First-principles data

7.5 I/nm² adsorbed on the initially bare 4H-SiC (11-20) surface, 1.07 nm² cell by r2SCAN+rVV10 (remark: from a provisional projection) -> mean I-Si ICOHP for added I bonded to 1 Si -4.05 eV, mean I-Si bond order (ICOBI) for added I bonded to 1 Si 0.72